First-principles data

Calculations on YGaAl2N4 in #8 with MACE-MPA-0 (machine-learned potential) yield a polycrystalline shear modulus in the Voigt-Reuss-Hill approximation of 55.79 GPa, a Young's modulus (Voigt–Reuss–Hill average) of 148.8 GPa, a Poisson's ratio (Voigt–Reuss–Hill average) of 0.334, a polycrystalline longitudinal sound velocity of 7.158 km/s, a transverse elastic wave velocity in the polycrystal of 3.574 km/s and a Debye characteristic temperature from elastic data of 510.8 K. With r²SCAN, we obtain for cubic InN a polycrystalline shear modulus in the Voigt-Reuss-Hill approximation of 54.70 GPa, a Young's modulus (Voigt–Reuss–Hill average) of 145.1 GPa, a second-order elastic constant C11 of 177.2 GPa, a second-order elastic constant C12 of 120.2 GPa and a second-order elastic constant C44 of 84.41 GPa. Calculations on YScAlN3 in #156 with PET-OMat-S+D3(BJ) (machine-learned potential) yield a polycrystalline shear modulus in the Voigt-Reuss-Hill approximation of 119.5 GPa, a Young's modulus (Voigt–Reuss–Hill average) of 298.7 GPa, a second-order elastic constant C11 of 364.6 GPa, a second-order elastic constant C12 of 134.6 GPa, a second-order elastic constant C13 of 94.45 GPa and a second-order elastic constant C33 of 416.2 GPa. With PET-MAD-S 1.6 (machine-learned potential), we obtain for RbNaTiF6 in #216 a polycrystalline shear modulus in the Voigt-Reuss-Hill approximation of 17.12 GPa, a Young's modulus (Voigt–Reuss–Hill average) of 44.19 GPa, a second-order elastic constant C11 of 66.13 GPa, a second-order elastic constant C12 of 19.61 GPa and a second-order elastic constant C44 of 13.92 GPa. With GFN1-xTB (tight binding), we obtain for diamond cubic Si in Fd-3m a polycrystalline shear modulus in the Voigt-Reuss-Hill approximation of 46.98 GPa, a Young's modulus (Voigt–Reuss–Hill average) of 118.8 GPa, a second-order elastic constant C11 of 129.3 GPa, a second-order elastic constant C12 of 61.36 GPa, a second-order elastic constant C44 of 58.40 GPa and a Poisson's ratio (Voigt–Reuss–Hill average) of 0.264. Experimentally, Si (Fd-3m) has a shear modulus of 67 GPa (polycrystal, 298 K), a Young's modulus of 163 GPa, a C11 of 166 GPa (single crystal, 300 K), a C12 of 63.94 GPa (diamond, single crystal), a C44 of 79.6 GPa (single crystal, 298 K, adiabatic) and a Poisson's ratio of 0.22 (polycrystal, polysilicon). Calculations on NbMnB4 in #47 with MACE-MPA-0 (machine-learned potential) yield a polycrystalline shear modulus in the Voigt-Reuss-Hill approximation of 162.6 GPa and a Young's modulus (Voigt–Reuss–Hill average) of 387.6 GPa. Calculations on Ge3Si11 in R3m with Tersoff (force field) yield a polycrystalline shear modulus in the Voigt-Reuss-Hill approximation of 53.19 GPa, a Young's modulus (Voigt–Reuss–Hill average) of 133.9 GPa, a second-order elastic constant C11 of 174.1 GPa, a second-order elastic constant C12 of 57.75 GPa, a second-order elastic constant C13 of 46.74 GPa and a second-order elastic constant C33 of 183.0 GPa. Calculations on Mn2CoPt in #123 with SevenNet-l3i5 (machine-learned potential) yield a polycrystalline shear modulus in the Voigt-Reuss-Hill approximation of 65.59 GPa, a Young's modulus (Voigt–Reuss–Hill average) of 175.2 GPa, a second-order elastic constant C11 of 242.7 GPa, a second-order elastic constant C12 of 144.5 GPa, a second-order elastic constant C13 of 159.5 GPa and a second-order elastic constant C33 of 194.2 GPa. Calculations on Ta5MoN6 in #162 with SevenNet-l3i5 (machine-learned potential) yield a polycrystalline shear modulus in the Voigt-Reuss-Hill approximation of 154.4 GPa, a Young's modulus (Voigt–Reuss–Hill average) of 403.7 GPa, a second-order elastic constant C11 of 542.2 GPa, a second-order elastic constant C12 of 279.8 GPa, a second-order elastic constant C13 of 179.8 GPa and a second-order elastic constant C33 of 800.5 GPa. With LDA, we obtain for ZnTe in F-43m a polycrystalline shear modulus in the Voigt-Reuss-Hill approximation of 26.35 GPa, a Young's modulus (Voigt–Reuss–Hill average) of 68.21 GPa, a second-order elastic constant C11 of 78.19 GPa, a second-order elastic constant C12 of 43.86 GPa and a second-order elastic constant C44 of 35.12 GPa. As measured, it has a shear modulus of 23.5 GPa, a Young's modulus of 61.1 GPa, a C11 of 71.34 GPa (cubic, single crystal, 298 K), a C12 of 40.78 GPa (cubic, single crystal, 298 K, constant E) and a C44 of 31.2 GPa (cubic). Calculations on GaAs with LDA yield a polycrystalline shear modulus in the Voigt-Reuss-Hill approximation of 45.86 GPa, a Young's modulus (Voigt–Reuss–Hill average) of 113.8 GPa and a relative energy vs. the wurtzite polymorph of -12.83 meV/atom. As measured, it has a shear modulus of 48.8 GPa (zincblende, isotropic polycrystal average) and a Young's modulus of 116 GPa. Calculations on In3P2Sb in #119 with PBEsol yield a polycrystalline shear modulus in the Voigt-Reuss-Hill approximation of 26.17 GPa, a Young's modulus (Voigt–Reuss–Hill average) of 68.03 GPa, a second-order elastic constant C11 of 96.85 GPa, a second-order elastic constant C12 of 29.01 GPa, a second-order elastic constant C13 of 44.55 GPa and a second-order elastic constant C33 of 79.53 GPa.